Computed values

Task: estimate the Boltzmann equation in r²SCAN result for AgGa$_{3}$As$_{2}$Se$_{2}$ in P-4m2.
Answer: share of the lattice thermal conductivity that is tunnelling between modes at 300 K by the Boltzmann equation in r2SCAN 4.85 %, ratio of the best direction's lattice thermal conductivity to the worst's at 300 K by the Boltzmann equation in r2SCAN 3.11, lattice thermal conductivity in its worst direction at 300 K by the Boltzmann equation in r2SCAN 0.98 W/(m K), mean width of the phonons, as a share of their frequency, at 300 K by the Boltzmann equation in r2SCAN 2.95 % and mean lattice thermal conductivity in r2SCAN at 300 K 2.36 W/(m K)

Task: estimate the Boltzmann equation in r²SCAN result for CdBeSe$_{2}$ in I-42d.
Answer: share of the lattice thermal conductivity that is tunnelling between modes at 300 K by the Boltzmann equation in r2SCAN 1.55 %, ratio of the best direction's lattice thermal conductivity to the worst's at 300 K by the Boltzmann equation in r2SCAN 1.21, lattice thermal conductivity in its worst direction at 300 K by the Boltzmann equation in r2SCAN 6.29 W/(m K), mean width of the phonons, as a share of their frequency, at 300 K by the Boltzmann equation in r2SCAN 0.92 % and mean lattice thermal conductivity at 300 K by the Boltzmann equation in r2SCAN 7.18 W/(m K)

Task: estimate the Boltzmann equation in r²SCAN+rVV10 result for PtTh$_{3}$Te$_{2}$ in C2/m.
Answer: share of the lattice thermal conductivity that is tunnelling between modes at 300 K by the Boltzmann equation in r2SCAN 2.73 % and mean width of the phonons, as a share of their frequency, at 300 K by the Boltzmann equation in r2SCAN 0.67 %

Task: estimate the Boltzmann equation in r²SCAN result for CsCd$_{4}$As$_{3}$ in P4/mmm.
Answer: share of the lattice thermal conductivity that is tunnelling between modes at 300 K by the Boltzmann equation in r2SCAN 11.72 %, ratio of the best direction's lattice thermal conductivity to the worst's at 300 K by the Boltzmann equation in r2SCAN 2.93, lattice thermal conductivity in its worst direction at 300 K by the Boltzmann equation in r2SCAN 0.41 W/(m K), mean width of the phonons, as a share of their frequency, at 300 K by the Boltzmann equation in r2SCAN 5.96 % and mean lattice thermal conductivity in r2SCAN at 300 K 0.942 W/(m K)

Task: estimate the Boltzmann equation in r²SCAN result for Zr$_{3}$WN$_{6}$ in Cmc2$_{1}$.
Answer: share of the lattice thermal conductivity that is tunnelling between modes at 300 K by the Boltzmann equation in r2SCAN 6.40 %, ratio of the best direction's lattice thermal conductivity to the worst's at 300 K by the Boltzmann equation in r2SCAN 1.67, lattice thermal conductivity in its worst direction at 300 K by the Boltzmann equation in r2SCAN 4.64 W/(m K), mean width of the phonons, as a share of their frequency, at 300 K by the Boltzmann equation in r2SCAN 1.68 %, mean lattice thermal conductivity at 300 K by the Boltzmann equation in r2SCAN 6.47 W/(m K) and mean lattice thermal conductivity in r2SCAN at 300 K in grains of 20 nm 2.61 W/(m K)

Task: estimate the Boltzmann equation in r²SCAN result for Zn$_{2}$Sn$_{3}$O$_{8}$ in C2/m.
Answer: share of the lattice thermal conductivity that is tunnelling between modes at 300 K by the Boltzmann equation in r2SCAN 1.33 %, ratio of the best direction's lattice thermal conductivity to the worst's at 300 K by the Boltzmann equation in r2SCAN 2.34, lattice thermal conductivity in its worst direction at 300 K by the Boltzmann equation in r2SCAN 10.28 W/(m K), mean width of the phonons, as a share of their frequency, at 300 K by the Boltzmann equation in r2SCAN 1.22 % and mean lattice thermal conductivity in r2SCAN at 300 K 18.6 W/(m K)

Task: estimate the Boltzmann equation in r²SCAN+rVV10 result for Ga$_{4}$Bi$_{3}$As in P-43m.
Answer: share of the lattice thermal conductivity that is tunnelling between modes at 300 K by the Boltzmann equation in r2SCAN 1.00 % and mean width of the phonons, as a share of their frequency, at 300 K by the Boltzmann equation in r2SCAN 0.70 %

Task: estimate the Boltzmann equation in r²SCAN+rVV10 result for MgBeSn2Sb4 in I-4.
Answer: share of the lattice thermal conductivity that is tunnelling between modes at 300 K by the Boltzmann equation in r2SCAN 0.35 %, ratio of the best direction's lattice thermal conductivity to the worst's at 300 K by the Boltzmann equation in r2SCAN 1.12, lattice thermal conductivity in its worst direction at 300 K by the Boltzmann equation in r2SCAN 10.06 W/(m K), mean width of the phonons, as a share of their frequency, at 300 K by the Boltzmann equation in r2SCAN 0.83 % and mean lattice thermal conductivity in r2SCAN with dispersion forces at 300 K 10.9 W/(m K)

Task: estimate the Boltzmann equation in r²SCAN+rVV10 result for K$_{2}$Te$_{3}$ (potassium tritelluride) in Pnma.
Answer: share of the lattice thermal conductivity that is tunnelling between modes at 300 K by the Boltzmann equation in r2SCAN 20.47 %, ratio of the best direction's lattice thermal conductivity to the worst's at 300 K by the Boltzmann equation in r2SCAN 1.06, lattice thermal conductivity in its worst direction at 300 K by the Boltzmann equation in r2SCAN 0.53 W/(m K), mean width of the phonons, as a share of their frequency, at 300 K by the Boltzmann equation in r2SCAN 4.95 % and mean lattice thermal conductivity at 300 K by the Boltzmann equation in r2SCAN 0.54 W/(m K)

Task: estimate the Boltzmann equation in r²SCAN+rVV10 result for ordered Mg$_{0.5}$Zn$_{0.5}$Te$_{0.5}$Se$_{0.5}$ in R3m.
Answer: share of the lattice thermal conductivity that is tunnelling between modes at 300 K by the Boltzmann equation in r2SCAN 0.00 %, ratio of the best direction's lattice thermal conductivity to the worst's at 300 K by the Boltzmann equation in r2SCAN 1.34, lattice thermal conductivity in its worst direction at 300 K by the Boltzmann equation in r2SCAN 11.13 W/(m K), mean width of the phonons, as a share of their frequency, at 300 K by the Boltzmann equation in r2SCAN 0.90 % and mean lattice thermal conductivity in r2SCAN with dispersion forces at 300 K 13.68 W/(m K)

Q: What does Boltzmann equation in r²SCAN+rVV10 give for Ba3CeSe7 in No. 44?
A: The share of the lattice thermal conductivity that is tunnelling between modes at 300 K by the Boltzmann equation in r2SCAN is 9.55 %, the ratio of the best direction's lattice thermal conductivity to the worst's at 300 K by the Boltzmann equation in r2SCAN is 1.46, the lattice thermal conductivity in its worst direction at 300 K by the Boltzmann equation in r2SCAN is 1.13 W/(m K), the mean width of the phonons, as a share of their frequency, at 300 K by the Boltzmann equation in r2SCAN is 1.91 % and the mean lattice thermal conductivity at 300 K by the Boltzmann equation in r2SCAN is 1.36 W/(m K).

Q: What does Boltzmann equation in r²SCAN+rVV10 give for K$_{2}$PdSe$_{2}$ in Immm?
A: The share of the lattice thermal conductivity that is tunnelling between modes at 300 K by the Boltzmann equation in r2SCAN is 2.91 %, the ratio of the best direction's lattice thermal conductivity to the worst's at 300 K by the Boltzmann equation in r2SCAN is 3.03, the lattice thermal conductivity in its worst direction at 300 K by the Boltzmann equation in r2SCAN is 1.69 W/(m K), the mean width of the phonons, as a share of their frequency, at 300 K by the Boltzmann equation in r2SCAN is 2.17 % and the mean lattice thermal conductivity at 300 K by the Boltzmann equation in r2SCAN is 2.85 W/(m K).

Q: What does Boltzmann equation in r²SCAN+rVV10 give for tetragonal zirconium oxysulfide?
A: The share of the lattice thermal conductivity that is tunnelling between modes at 300 K by the Boltzmann equation in r2SCAN is 1.24 %, the ratio of the best direction's lattice thermal conductivity to the worst's at 300 K by the Boltzmann equation in r2SCAN is 1.77, the lattice thermal conductivity in its worst direction at 300 K by the Boltzmann equation in r2SCAN is 11.82 W/(m K), the mean width of the phonons, as a share of their frequency, at 300 K by the Boltzmann equation in r2SCAN is 0.85 % and the mean lattice thermal conductivity in r2SCAN with dispersion forces at 300 K is 17.87 W/(m K).

Task: estimate the Boltzmann equation in r²SCAN result for CuAlSeS in I2$_{1}$2$_{1}$2$_{1}$.
Answer: share of the lattice thermal conductivity that is tunnelling between modes at 300 K by the Boltzmann equation in r2SCAN 2.39 %, ratio of the best direction's lattice thermal conductivity to the worst's at 300 K by the Boltzmann equation in r2SCAN 1.04, lattice thermal conductivity in its worst direction at 300 K by the Boltzmann equation in r2SCAN 5.00 W/(m K), mean width of the phonons, as a share of their frequency, at 300 K by the Boltzmann equation in r2SCAN 2.73 % and mean lattice thermal conductivity at 300 K by the Boltzmann equation in r2SCAN 5.10 W/(m K)

Q: What does Boltzmann equation in r²SCAN+rVV10 give for chalcopyrite CuAlSe2 in I-42d?
A: The share of the lattice thermal conductivity that is tunnelling between modes at 300 K by the Boltzmann equation in r2SCAN is 1.86 %, the ratio of the best direction's lattice thermal conductivity to the worst's at 300 K by the Boltzmann equation in r2SCAN is 1.05, the lattice thermal conductivity in its worst direction at 300 K by the Boltzmann equation in r2SCAN is 6.07 W/(m K), the mean width of the phonons, as a share of their frequency, at 300 K by the Boltzmann equation in r2SCAN is 1.56 % and the mean lattice thermal conductivity in r2SCAN with dispersion forces at 300 K is 6.17 W/(m K).

Q: What does Boltzmann equation in r²SCAN give for MgCd$_{2}$S$_{3}$ in Cmc2$_{1}$?
A: The share of the lattice thermal conductivity that is tunnelling between modes at 300 K by the Boltzmann equation in r2SCAN is 1.26 %, the ratio of the best direction's lattice thermal conductivity to the worst's at 300 K by the Boltzmann equation in r2SCAN is 1.24, the lattice thermal conductivity in r2SCAN at 300 K in the worst direction is 5.99 W/(m K), the mean width of the phonons, as a share of their frequency, at 300 K by the Boltzmann equation in r2SCAN is 1.40 % and the mean lattice thermal conductivity at 300 K by the Boltzmann equation in r2SCAN is 6.69 W/(m K).

Task: estimate the Boltzmann equation in r²SCAN+rVV10 result for MgZn3Te4 in I-42m.
Answer: share of the lattice thermal conductivity that is tunnelling between modes at 300 K by the Boltzmann equation in r2SCAN 1.00 %, ratio of the best direction's lattice thermal conductivity to the worst's at 300 K by the Boltzmann equation in r2SCAN 1.03, lattice thermal conductivity in its worst direction at 300 K by the Boltzmann equation in r2SCAN 12.75 W/(m K), mean width of the phonons, as a share of their frequency, at 300 K by the Boltzmann equation in r2SCAN 1.00 % and mean lattice thermal conductivity in r2SCAN with dispersion forces at 300 K 13.02 W/(m K)

Task: estimate the Boltzmann equation in r²SCAN result for La(CN$_{2}$)Br in P2$_{1}$/m.
Answer: share of the lattice thermal conductivity that is tunnelling between modes at 300 K by the Boltzmann equation in r2SCAN 4.51 %, ratio of the best direction's lattice thermal conductivity to the worst's at 300 K by the Boltzmann equation in r2SCAN 1.45, lattice thermal conductivity in its worst direction at 300 K by the Boltzmann equation in r2SCAN 2.99 W/(m K), mean width of the phonons, as a share of their frequency, at 300 K by the Boltzmann equation in r2SCAN 1.77 % and mean lattice thermal conductivity at 300 K by the Boltzmann equation in r2SCAN 3.77 W/(m K)

Task: estimate the Boltzmann equation in r²SCAN+rVV10 result for Zn3TeSe2 in Cc.
Answer: share of the lattice thermal conductivity that is tunnelling between modes at 300 K by the Boltzmann equation in r2SCAN 1.73 %, ratio of the lattice thermal conductivity in r2SCAN with dispersion forces at 300 K in the best direction to that in the worst 1.15, lattice thermal conductivity in r2SCAN with dispersion forces at 300 K in the worst direction 10.34 W/(m K), mean width of the phonons, as a share of their frequency, in r2SCAN with dispersion forces at 300 K 1.0 % and mean lattice thermal conductivity at 300 K by the Boltzmann equation in r2SCAN 11.22 W/(m K)

Task: estimate the Boltzmann equation in r²SCAN+rVV10 result for AgCdInSe3 in Cm.
Answer: share of the lattice thermal conductivity that is tunnelling between modes at 300 K by the Boltzmann equation in r2SCAN 12.29 %, ratio of the best direction's lattice thermal conductivity to the worst's at 300 K by the Boltzmann equation in r2SCAN 1.53, lattice thermal conductivity in its worst direction at 300 K by the Boltzmann equation in r2SCAN 0.68 W/(m K), mean width of the phonons, as a share of their frequency, at 300 K by the Boltzmann equation in r2SCAN 5.26 %, mean lattice thermal conductivity at 300 K by the Boltzmann equation in r2SCAN 0.81 W/(m K) and mean lattice thermal conductivity in r2SCAN with dispersion forces at 300 K in grains of 20 nm 0.531 W/(m K)

Task: estimate the Boltzmann equation in r²SCAN result for MnPdO4 in P21/c.
Answer: share of the lattice thermal conductivity that is tunnelling between modes at 300 K by the Boltzmann equation in r2SCAN 0.84 % and mean width of the phonons, as a share of their frequency, at 300 K by the Boltzmann equation in r2SCAN 0.67 %

Task: estimate the Boltzmann equation in r²SCAN result for CuPN2 in I-42d.
Answer: share of the lattice thermal conductivity that is tunnelling between modes at 300 K by the Boltzmann equation in r2SCAN 2.14 %, ratio of the best direction's lattice thermal conductivity to the worst's at 300 K by the Boltzmann equation in r2SCAN 1.22, lattice thermal conductivity in its worst direction at 300 K by the Boltzmann equation in r2SCAN 14.03 W/(m K), mean width of the phonons, as a share of their frequency, at 300 K by the Boltzmann equation in r2SCAN 2.36 % and mean lattice thermal conductivity in r2SCAN at 300 K 15.06 W/(m K)

Q: What does Boltzmann equation in r²SCAN+rVV10 give for Ga$_{2}$GeTe in I-42d?
A: The share of the lattice thermal conductivity that is tunnelling between modes at 300 K by the Boltzmann equation in r2SCAN is 1.45 %, the ratio of the best direction's lattice thermal conductivity to the worst's at 300 K by the Boltzmann equation in r2SCAN is 1.16, the lattice thermal conductivity in its worst direction at 300 K by the Boltzmann equation in r2SCAN is 9.56 W/(m K), the mean width of the phonons, as a share of their frequency, at 300 K by the Boltzmann equation in r2SCAN is 0.90 % and the mean lattice thermal conductivity at 300 K by the Boltzmann equation in r2SCAN is 10.55 W/(m K).

Task: estimate the Boltzmann equation in r²SCAN result for LaPr$_{3}$Al$_{4}$O$_{12}$ in R32.
Answer: share of the lattice thermal conductivity that is tunnelling between modes at 300 K by the Boltzmann equation in r2SCAN 13.62 %, ratio of the lattice thermal conductivity in r2SCAN at 300 K in the best direction to that in the worst 1.38, lattice thermal conductivity in r2SCAN at 300 K in the worst direction 7.18 W/(m K), mean width of the phonons, as a share of their frequency, in r2SCAN at 300 K 2.3 % and mean lattice thermal conductivity at 300 K by the Boltzmann equation in r2SCAN 8.08 W/(m K)

Task: estimate the Boltzmann equation in r²SCAN result for CuIn$_{2}$AsTe$_{2}$ in I-4m2.
Answer: share of the lattice thermal conductivity that is tunnelling between modes at 300 K by the Boltzmann equation in r2SCAN 0.78 % and mean width of the phonons, as a share of their frequency, at 300 K by the Boltzmann equation in r2SCAN 1.25 %

Task: estimate the Boltzmann equation in r²SCAN result for AgZn2InS4 in I-42m.
Answer: share of the lattice thermal conductivity that is tunnelling between modes at 300 K by the Boltzmann equation in r2SCAN 2.73 %, ratio of the best direction's lattice thermal conductivity to the worst's at 300 K by the Boltzmann equation in r2SCAN 1.10, lattice thermal conductivity in r2SCAN at 300 K in the worst direction 3.54 W/(m K), mean width of the phonons, as a share of their frequency, at 300 K by the Boltzmann equation in r2SCAN 1.43 % and mean lattice thermal conductivity at 300 K by the Boltzmann equation in r2SCAN 3.76 W/(m K)

Task: estimate the Boltzmann equation in r²SCAN+rVV10 result for chalcopyrite AGSe in I-42d.
Answer: share of the lattice thermal conductivity that is tunnelling between modes at 300 K by the Boltzmann equation in r2SCAN 20.00 %, ratio of the best direction's lattice thermal conductivity to the worst's at 300 K by the Boltzmann equation in r2SCAN 1.14, lattice thermal conductivity in its worst direction at 300 K by the Boltzmann equation in r2SCAN 0.61 W/(m K), mean width of the phonons, as a share of their frequency, at 300 K by the Boltzmann equation in r2SCAN 5.50 % and mean lattice thermal conductivity in r2SCAN with dispersion forces at 300 K 0.70 W/(m K)
Experimentally, AgGaSe2 (I-42d) has a thermal conductivity of 1 W/(m K) (chalcopyrite).

Q: What does Boltzmann equation in r²SCAN give for orthorhombic perovskite scandium aluminate?
A: The share of the lattice thermal conductivity that is tunnelling between modes at 300 K by the Boltzmann equation in r2SCAN is 5.56 %, the ratio of the best direction's lattice thermal conductivity to the worst's at 300 K by the Boltzmann equation in r2SCAN is 1.17, the lattice thermal conductivity in r2SCAN at 300 K in the worst direction is 10.78 W/(m K), the mean width of the phonons, as a share of their frequency, at 300 K by the Boltzmann equation in r2SCAN is 1.21 % and the mean lattice thermal conductivity at 300 K by the Boltzmann equation in r2SCAN is 11.67 W/(m K).

Task: estimate the Boltzmann equation in r²SCAN result for KP (potassium monophosphide) in P2$_{1}$2$_{1}$2$_{1}$.
Answer: share of the lattice thermal conductivity that is tunnelling between modes at 300 K by the Boltzmann equation in r2SCAN 16.82 %, ratio of the best direction's lattice thermal conductivity to the worst's at 300 K by the Boltzmann equation in r2SCAN 1.99, lattice thermal conductivity in its worst direction at 300 K by the Boltzmann equation in r2SCAN 0.81 W/(m K), mean width of the phonons, as a share of their frequency, at 300 K by the Boltzmann equation in r2SCAN 3.18 % and mean lattice thermal conductivity at 300 K by the Boltzmann equation in r2SCAN 1.08 W/(m K)

Q: What does Boltzmann equation in r²SCAN+rVV10 give for Tm$_{2}$MgSe$_{4}$ in Fd-3m?
A: The share of the lattice thermal conductivity that is tunnelling between modes at 300 K by the Boltzmann equation in r2SCAN is 3.53 %, the ratio of the best direction's lattice thermal conductivity to the worst's at 300 K by the Boltzmann equation in r2SCAN is 1.00, the lattice thermal conductivity in its worst direction at 300 K by the Boltzmann equation in r2SCAN is 5.44 W/(m K), the mean width of the phonons, as a share of their frequency, at 300 K by the Boltzmann equation in r2SCAN is 1.23 % and the mean lattice thermal conductivity in r2SCAN with dispersion forces at 300 K is 5.44 W/(m K).

Q: What does Boltzmann equation in r²SCAN give for K2Mg2O3 in P21/c?
A: The share of the lattice thermal conductivity that is tunnelling between modes at 300 K by the Boltzmann equation in r2SCAN is 7.72 %, the ratio of the best direction's lattice thermal conductivity to the worst's at 300 K by the Boltzmann equation in r2SCAN is 1.30, the lattice thermal conductivity in its worst direction at 300 K by the Boltzmann equation in r2SCAN is 4.94 W/(m K), the mean width of the phonons, as a share of their frequency, at 300 K by the Boltzmann equation in r2SCAN is 1.80 % and the mean lattice thermal conductivity in r2SCAN at 300 K is 5.45 W/(m K).

Q: What does Boltzmann equation in r²SCAN give for ordered Mg$_{0.75}$Zn$_{0.25}$Se in P-43m?
A: The share of the lattice thermal conductivity that is tunnelling between modes at 300 K by the Boltzmann equation in r2SCAN is 1.00 %, the ratio of the best direction's lattice thermal conductivity to the worst's at 300 K by the Boltzmann equation in r2SCAN is 1.00, the lattice thermal conductivity in r2SCAN at 300 K in the worst direction is 16.21 W/(m K), the mean width of the phonons, as a share of their frequency, at 300 K by the Boltzmann equation in r2SCAN is 0.75 % and the mean lattice thermal conductivity at 300 K by the Boltzmann equation in r2SCAN is 16.21 W/(m K).